DFT results

H at the (11-22)[1-100] symmetric tilt grain boundary of hcp Ru, most stable solute configuration, Γ = 1/0.95 atoms/nm² by r2SCAN → shortest H-Ru distance from the solute 1.89 Å, Bader charge of the H solute -0.19 e, Voronoi volume of the H solute 8.2 Å³